Calculated properties

crystal, space group, system, functional, remark, result
B1 scandium monophosphide, -, r2SCAN structure, HSE06 + Boltzmann transport with a constant mean free path, not checked against measurements, "orbital MR (B ⊥ I, Bλ = 100 T nm, three-axis average) 1.5 %; orbital MR (B ⊥ I, Bλ = 1000 T nm, three-axis average) 85 %; orbital LMR at B × MFP = 100 T nm (mean of three axes) 0.11 %; orbital LMR at B × MFP = 1000 T nm (mean of three axes) 1.5 %"
Nb-doped 2H-MoSe₂ (P63/mmc) with 3.12% of Mo sites substituted (5.0×10²⁰ cm⁻³), -, "bulk layered crystal, periodic array of neutral dopants, at the undoped r2SCAN+rVV10 lattice, no spin-orbit coupling", r2SCAN on r2SCAN+rVV10 geometries, not checked against measurements, energy of the conduction valley at 0.25 of the way from K to H relative to the band edge (undoped host) 0.179 eV; change on doping in the energy of the conduction valley at 0.25 of the way from K to H relative to the band edge 0.004 eV; depth of the valence valley at K below the valence band edge (undoped host) 0.323 eV; change on doping in the depth of the valence valley at K below the valence band edge -0.054 eV
gas-phase reaction Ge(NMe2)3(OH) → Ge(NMe2)3 + OH, -, -, ωB97M(2)//PBE0-D3(BJ), not checked against measurements, BDE_298 435.3 kJ mol⁻¹
Si, Fd-3m, "in tension along [110], other stresses relaxed", RPBE, not checked against measurements, nominal tensile strain at the stress maximum 25 %